## Ti2HfZn (I4/mmm), on the lattice of Ti2NbZn
DFT-r2SCAN results
resistivity times mean free path, ρλ (in the basal plane): 21.63 10⁻¹⁶ Ω m²
resistivity times mean free path, ρλ (along c): 25.85 10⁻¹⁶ Ω m²

## Sn3C2Si3 (#156)
AM05 results
energy of formation: 0.2 eV/atom